Computed values

- Ac3BiSn4O14 in R-3m: DFT (r2SCAN) Vzz(Bi) -36.1 ×10²¹ V/m², EFG asymmetry parameter η at the Bi site 0.00, modulus of the bismuth nuclear quadrupole coupling e²Qq/h 369 MHz, highest pure quadrupole resonance frequency of bismuth 61.5 MHz, Vzz(Ac) -28.6 ×10²¹ V/m², EFG asymmetry parameter η at the Ac site 0.22
- Tl3MnCl5 in I4/mcm: r2SCAN+U+rVV10 Vzz(Mn) -1.40 ×10²¹ V/m², EFG asymmetry parameter η at the Mn site 0.00, modulus of the manganese nuclear quadrupole coupling e²Qq/h 11.2 MHz, highest pure quadrupole resonance frequency of manganese 3.35 MHz
- CaLa5Ir4 in C2/m: DFT (r2SCAN) Vzz(Ca) 3.29 ×10²¹ V/m², EFG asymmetry parameter η at the Ca site 0.14, modulus of the calcium nuclear quadrupole coupling e²Qq/h 3.25 MHz, highest pure quadrupole resonance frequency of calcium 0.695 MHz
- C7H7Br in P2_1: r2SCAN+rVV10 Vzz(Br) 69.8 ×10²¹ V/m², EFG asymmetry parameter η at the Br site 0.02, modulus of the bromine nuclear quadrupole coupling e²Qq/h 521 MHz, highest pure quadrupole resonance frequency of bromine 260 MHz